formula; system; functional; remark; dopant or impurity segregation energy, bulk Al substitutional site as zero (negative if trapped) [eV]
Zn at the Al Σ11 (113) symmetric tilt GB with [1-10] tilt axis (fcc); solute swapped for an Al atom 1.3 Å from the plane of the boundary, one per 0.93 nm² of boundary area; DFT (r2SCAN); this method missed its lab check; -0.07